According to r²SCAN+rVV10, Sn substitution at W paired with a neighbouring H adatom, free-standing 2D 2H-WS$_2$ (remark: the same atoms are lower as another defect; not checked against measurements) has a binding energy (positive if they attract) (between neutral defects) of 1.67 eV.
According to r²SCAN+rVV10, Y substituting for Mo adjacent to V_Se in free-standing monolayer 2H-MoSe$_2$ (remark: not checked against measurements) has a binding energy (positive if they attract) (between neutral defects) of 0.75 eV.